Calculated properties

Compound  Symmetry  System  Method  Remark  Result
interstitial H in amorphous In-W-Zn oxide (In:W:Zn = 3:1:2)  -  155-atom sample no. 4  HSE06 (relaxed in HSE06)  a learned potential made the glass; the activation energy is too high, to judge by measurements on In-Ga-Zn oxides  long-range diffusion barrier relative to the most stable site, q = +1 1.56 eV
bilayer of GaSe-type GaInSe2 (Se-In-Ga-Se from the bottom) on GaSe-type GaInSe2 (Se-Ga-In-Se from the bottom) in AbbA CbbC stacking  -  site order: bottom to top, uppercase = anion  LDA  not checked against measurements  calculated electronic band gap 1.06 eV
4H-SiC  -  Al–Al defect pair (AlSi–AlSi), 4H polytype, charge -1, spin 1/2, on the hexagonal site of Si and the hexagonal site of Si, about Cs symmetry, nucleus: Al with 4 C at 1.96 to 2.01 Å, part of the defect, 2.0 Å from the atom with the most spin, mean of 2 alike  PBEsol on HSE06 geometries  -  ²⁷Al quadrupolar coupling constant 6.41 MHz; integrated spin magnetization in the atom's Voronoi volume 0.026 electrons
a single Ti adatom on Ni(100)  -  -  RPBE  -  energy change when the adatom swaps with a surface atom -0.367 eV
amorphous In-Zn-O with In:Zn = 5:1  -  In atom (bonded to 5 O; 3.16 Å from the defect) at interstitial H (charge -1; as H on metal; nearest metals In at 1.8 Å, In at 2.1 Å, In at 2.8 Å, In at 3.1 Å and In at 3.2 Å)  LAK on r2SCAN geometries  such values missed their lab check, which had only other elements; a learned potential made the glass; usually not the lowest form at this charge; the sign means little, as η is near 1  C_Q (e²qQ/h) of ¹¹⁵In 150 MHz
gaseous MnMe(CO)  -  name: carbonyl(methyl)manganese  G0W0@ωB97X-D3(BJ)//ωB97X-D3(BJ)  not checked against measurements; a structure keeps a stray imaginary mode  binding energy of occupied level 7 counted down from the HOMO, degenerate levels counted once 11.7 eV; binding energy of occupied level 8 counted down from the HOMO, degenerate levels counted once 13.2 eV; binding energy of occupied level 9 counted down from the HOMO, degenerate levels counted once 13.3 eV; binding energy of occupied level 10 counted down from the HOMO, degenerate levels counted once 13.3 eV; binding energy of occupied level 11 counted down from the HOMO, degenerate levels counted once 14.9 eV; binding energy of occupied level 12 counted down from the HOMO, degenerate levels counted once 15.3 eV
the aqueous oxidation of the Si-Si bond of Si(OH)-Si at a corner of a ten-atom cage cut from silicon and capped with H, as on a (111) face (a cluster model of silicon) by H2O2 with F⁻  -  3 further explicit waters, etchant at 1 mol/L, its parts already together, multistep oxidation  ωB97M-V/SMD//B3LYP-D4  this method missed its lab check  electronic energy of the reactant complex relative to the isolated reactants -45.8 kJ mol⁻¹; electronic energy of the first transition state (Si–O bond formation with hydrogen transfer) with respect to the isolated reactants 2.3 kJ mol⁻¹; ΔEel(separated reactants → intermediate adduct) -3.5 kJ mol⁻¹; electronic energy of transition state 2 with respect to the isolated reactants, Si-O formation, Si-Si cleavage, O-O cleavage and H transfer 26.9 kJ mol⁻¹; electronic energy ΔE of the product complex referenced to the free reactants -548.2 kJ mol⁻¹
gas-phase dissociative ionization e⁻ + AcOnBu → CH3CH2CH2CHOC(O)CH3 + H⁺ + 2 e⁻  -  parent molecule: butyl acetate  CCSD(T)//ωB97X-D3(BJ)  -  Eth (thermochemical, 0 K) 17.77 eV
rutile TiO2  P4_2/mnm  Mo atom occupying a Ti lattice site (MoTi), charge -1, spin 3/2, about D2h symmetry, nucleus: Ti with 6 O at 1.90 to 2.01 Å, 2.95 Å from the atom with the most spin, mean of 2 alike  HSE06  hardly checked against measurements for such a metal; much of the isotropic part may be the PAW potential's error; the orbital term is left out, and may be large  principal titanium-47 hyperfine parameter closest to zero -0.30 MHz; principal value of A(⁴⁷Ti) with the second-largest magnitude -0.31 MHz; ⁴⁷Ti hyperfine matrix eigenvalue with the largest absolute value -0.74 MHz; core-polarization (CP) term of the ⁴⁷Ti contact hyperfine interaction 1.02 MHz
monoclinic HfO2  -  Lu–Ti defect pair (LuHf–TiHf), charge +1, spin 1, about C1 symmetry, nucleus: Ti with 7 O at 1.82 to 2.22 Å, part of the defect, 2.08 Å from the atom with the most spin  r2SCAN on HSE06 geometries  -  integrated spin magnetization in the atom's Voronoi volume -0.035 electrons
galena (PbS)  Fm-3m  Ru interstitial (Ru(i))  HSE06  a lower state may be missing; spin-orbit coupling matters here, and is left out; less sure for a partly filled d or f shell; a charge may not be stable; this method missed its lab check  (+3/+2) level relative to the valence band maximum 0.20 eV; (+3/+2) level's depth below the conduction band minimum 0.60 eV
adsorbed SiF3CH3 splitting into adsorbed CH3 and SiF3 on tetragonal MoSi2(110) with Mo/Si termination  -  -  rev-vdW-DF2  not checked against measurements  ΔE_rxn (species adsorbed separately) -0.22 eV
α-Al2O3  -  Ge–La defect pair (GeAl–LaAl), charge +2, spin 1/2, about C1 symmetry, nucleus: O with 4 Al at 1.88 to 2.24 Å and 1 O at 2.09 Å, with the most spin  r2SCAN on HSE06 geometries  in a test radical the isotropic part was over 25% off the all-electron value  ¹⁷O isotropic hyperfine coupling constant -77.7 MHz; ¹⁷O anisotropic HFCC A_aniso (A∥ = A_iso + 2A_aniso) -77.7 MHz
single P adatom on bare CoSi2(111), ending in a Si-Co-Si trilayer  -  -  RPBE  the same calculation in r2SCAN+rVV10 missed its lab check on barriers  hopping diffusion barrier E_hop along the lowest-barrier direction 0.404 eV
amorphous Si3N4 with 4.3 NH2/nm² and 4.3 NH/nm²  -  band of the bend of NH bonded to Hf and two Si (the lower in wavenumber of 2 such; one mode per cell) at the reacting site after the step N-H* + Hf(NMe2)4 → N-Hf(NMe2)3* + HNMe2, lateral cell size 1.2 nm²  PBEsol  such values missed their lab check in r2SCAN+rVV10; one small patch, and a learned potential made the glass; the product may have lower forms  harm. freq. 946 1/cm
hexagonal La2O3  P-3m1  Cu on La's site, net spin 1 μB at charge +1 and 0 μB at charge 0  HISS  it has rearranged away from the named sites; the same atoms are lower as another defect; the host also self-traps holes; such values missed their lab check  vertical transition energy for radiative hole capture, initial charge state 0 0.10 eV; vertical photoionisation energy for hole release from charge state +1 2.48 eV